{"compound": "Mn13(As3O6)4(OH)14", "space_group": "P-1", "method": "r2SCAN+U+rVV10", "calculated smallest direct band-gap energy E_g,dir [eV]": 2.39}
{"compound": "orthorhombic NiTe3 (101) surface", "space_group": "Pnnm", "system": "spin polarisation off", "method": "r2SCAN+rVV10", "surface energy σ [J m-2]": 0.45}
{"compound": "monoclinic BiAl(AsO3)(BO3)", "space_group": "P2_1", "method": "r²SCAN", "bulk modulus [GPa]": 23}
{"compound": "Mo6C5", "space_group": "P63/mmc", "system": "(10-12) surface", "method": "r²SCAN", "surface energy σ [J m-2]": 3.26}
{"compound": "tetragonal Pt2NiAl (112) surface", "space_group": "I4/mmm", "method": "RPBE", "O adsorption energy (RPBE) [eV]": 0.29, "RPBE E_ad(CO) [eV]": -1.43, "RPBE adsorption energy of O relative to that of CO [eV]": 1.72}
{"compound": "hexagonal Tl2MgRh3O8 (0001) surface", "space_group": "P6_3/mmc", "method": "RPBE", "remark": "relaxed again to a c axis 6% longer than its try's", "O adsorption energy (RPBE) [eV]": 3.20}
{"compound": "Hf4PdAu", "space_group": "Cmmm", "method": "r²SCAN", "shear modulus μ [GPa]": 54, "E [GPa]": 144}
{"compound": "trigonal SbTe2 (20-21) surface", "space_group": "P-3m1", "method": "r2SCAN+D4", "surface energy σ [J m-2]": 0.24}